Simulation summary

crystal & space group & case & theory & remark & result \\
\hline
monoclinic FeAlO4 & P21/c & - & PBEsol+SOC & not the ground state & computed band gap 0.00 eV \\
monoclinic NbSn2PtSe8 & P2/m & on the lattice of NbSn2PtS8 & r²SCAN+D3(BJ) & without LO-TO splitting & highest-frequency Γ mode without LO–TO splitting 254 cm^-1 \\